Computed values

Ta9VO25 (I-4, No. 82) was studied in DFT (r2SCAN), where its average Bader volume per Ta atom equals 9.4 Å3, its average Bader volume per V atom equals 7.3 Å3 and its average Bader volume per O atom equals 14.9 Å3.

Within DFT (r2SCAN), IrSi3P3 (P21, No. 4) is found to have an average Bader volume per Ir atom of 21.0 Å3, an average Bader volume per Si atom of 10.0 Å3 and an average Bader volume per P atom of 21.9 Å3.

Within DFT (r2SCAN), LaSc5Al3 (P63/mcm, No. 193) is found to have an average Bader volume per La atom of 25.6 Å3, an average Bader volume per Sc atom of 14.4 Å3 and an average Bader volume per Al atom of 35.4 Å3.

Rb2Rh3Se4 (Fmmm) was studied in r²SCAN+rVV10, where its average Bader volume per Rb atom equals 26.7 Å3, its average Bader volume per Rh atom equals 19.6 Å3 and its average Bader volume per Se atom equals 28.6 Å3.

Within DFT (r2SCAN), SrY2Ge2 (P4/mbm, No. 127) is found to have an average Bader volume per Y atom of 22.0 Å3, an average Bader volume per Sr atom of 19.9 Å3 and an average Bader volume per Ge atom of 33.4 Å3.

Within DFT (r2SCAN), PrRuO3 (Pnma) is found to have an average Bader volume per Pr atom of 15.9 Å3, an average Bader volume per Ru atom of 11.8 Å3 and an average Bader volume per O atom of 11.4 Å3.

Within DFT (r2SCAN), MnRuP (P-62m, No. 189) is found to have an average Bader volume per Mn atom of 10.2 Å3, an average Bader volume per Ru atom of 15.2 Å3 and an average Bader volume per P atom of 14.7 Å3.

Within DFT (r2SCAN), ErHg2 (P6/mmm, No. 191) is found to have an average Bader volume per Er atom of 17.4 Å3 and an average Bader volume per Hg atom of 26.1 Å3.